First-principles data

Within PBEsol ΔSCF on r²SCAN+rVV10 geometries, a Mo atom (bonded to 2 O and 2 Cl, and to O of the surface) of intact adsorbed MoO2Cl2 on (111)-oriented bixbyite In2O3 with a bare surface (surface concentration Γ = 0.56 nm⁻²) (remark: not checked against measurements; at best metastable, as a reacted form is lower; less sure, as electrons probably drifted into a level that the hole pulls down; less sure for a transition metal in a compound) is found to have a Mo 3d5/2 core-level shift relative to Mo bonded to 2 O and 2 Cl in gas-phase MoO2Cl2 of -2.02 eV.